In<sub>6</sub>Ga<sub>2</sub>BAl<sub>3</sub>Sb<sub>12</sub> [P1, #1]
functional: DFT (PBEsol)
mean separation ⟨d⟩ between boron and its 4 closest neighbors: 2.369 Å

In6GaB2Al3Sb12 [P1]
functional: DFT (PBEsol)
mean separation ⟨d⟩ between boron and its 4 closest neighbors: 2.380 Å

InBN<sub>2</sub> [Cm, #8]
functional: DFT (PBE)
mean separation ⟨d⟩ between boron and its 4 closest neighbors: 1.707 Å

Ga<sub>3</sub>AlB<sub>2</sub>P<sub>6</sub> [Cm, #8]
functional: DFT (PBE)
mean separation ⟨d⟩ between boron and its 4 closest neighbors: 2.077 Å
mean separation ⟨d⟩ between aluminum and its 4 closest neighbors: 2.411 Å

InB<sub>2</sub>N<sub>3</sub> [Cmc2<sub>1</sub>, #36]
functional: DFT (PBEsol)
mean separation ⟨d⟩ between boron and its 4 closest neighbors: 1.609 Å

AlBP<sub>2</sub> [Cm, #8]
functional: DFT (PBE)
mean separation ⟨d⟩ between boron and its 4 closest neighbors: 2.023 Å
mean separation ⟨d⟩ between aluminum and its 4 closest neighbors: 2.361 Å